{"formula": "Ag2PdPt3S8", "sg": "P2/m, monoclinic", "xc": "r2SCAN", "Ag 4d orbital occupancy per atom": 9.8, "occupied Ag 4d band center relative to the valence band maximum [eV]": -3.56, "Pd 4d orbital occupancy per atom": 8.6, "occupied Pd 4d band center relative to the valence band maximum [eV]": -4.08, "Pt 5d orbital occupancy per atom": 8.3, "occupied Pt 5d band center relative to the valence band maximum [eV]": -3.83}